We ran PET-OMat-S (machine-learned potential) on MgHg3Ge2Se8 in C2 and found that its transverse wave speed c_T in a polycrystalline solid is 1.599 km s⁻¹ and its elastic Debye temperature θ_D is 174.4 K. We ran PET-OMat-S (machine-learned potential) on ordered Li9Si1.5Ge2.5 in P3m1 and found that its transverse wave speed c_T in a polycrystalline solid is 3.389 km s⁻¹ and its elastic Debye temperature θ_D is 448.2 K. We ran MACE-MPA-0 (machine-learned potential) on Ta3Nb4VC5N3 in Cm and found that its transverse wave speed c_T in a polycrystalline solid is 3.021 km s⁻¹ and its elastic Debye temperature θ_D is 452.5 K. We ran PBEsol on Y4In3Cu in Im-3m and found that its transverse wave speed c_T in a polycrystalline solid is 2.212 km s⁻¹ and its elastic Debye temperature θ_D is 253.3 K. We ran PET-OMat-S+D3(BJ) (machine-learned potential) on Cd8TeSe6S in F-43m and found that its transverse wave speed c_T in a polycrystalline solid is 1.590 km s⁻¹ and its elastic Debye temperature θ_D is 173.8 K. When Co4AlGa3 in Im-3m is calculated with PET-OMat-S (machine-learned potential), the transverse wave speed c_T in a polycrystalline solid is 2.865 km s⁻¹ and the elastic Debye temperature θ_D is 419.1 K. When AlIn3PAs3 in Pm is calculated with PET-OMAD-S (machine-learned potential), the transverse wave speed c_T in a polycrystalline solid is 2.373 km s⁻¹ and the elastic Debye temperature θ_D is 266.0 K. When Cs4SnGeI7Cl5 in P1 is calculated with PET-OMAD-S (machine-learned potential), the transverse wave speed c_T in a polycrystalline solid is 0.969 km s⁻¹ and the elastic Debye temperature θ_D is 95.91 K. When LiAgCl2 in Pmmn is calculated with PBEsol, the transverse wave speed c_T in a polycrystalline solid is 1.746 km s⁻¹ and the elastic Debye temperature θ_D is 221.2 K. When Cd3ZnTe3S in R3m is calculated with Stillinger-Weber (force field), the transverse wave speed c_T in a polycrystalline solid is 2.012 km s⁻¹ and the elastic Debye temperature θ_D is 215.3 K. When MgZnIn4S8 in F-43m is calculated with PBE, the transverse wave speed c_T in a polycrystalline solid is 2.465 km s⁻¹ and the elastic Debye temperature θ_D is 290.9 K. We ran SevenNet-0 (machine-learned potential) on Na8TiSiO8 in P1 and found that its transverse wave speed c_T in a polycrystalline solid is 3.230 km s⁻¹ and its elastic Debye temperature θ_D is 445.5 K. When Mg3Cd2BeZn2S8 in Cmm2 is calculated with PET-OMat-S (machine-learned potential), the transverse wave speed c_T in a polycrystalline solid is 2.731 km s⁻¹ and the elastic Debye temperature θ_D is 326.1 K. When Lu2InSbO6 in R3 is calculated with PBE, the transverse wave speed c_T in a polycrystalline solid is 2.552 km s⁻¹ and the elastic Debye temperature θ_D is 350.3 K. We ran PBE+D3 on CsRbO6Cl2 in R3m (remark: doubtful: it relaxed to a cell whose proportions differ from the given one's by over 8%) and found that its transverse wave speed c_T in a polycrystalline solid is 1.793 km s⁻¹ and its elastic Debye temperature θ_D is 224.0 K. We ran PET-OMat-S (machine-learned potential) on Na3SbSe3S in R3m and found that its transverse wave speed c_T in a polycrystalline solid is 1.390 km s⁻¹ and its elastic Debye temperature θ_D is 155.6 K.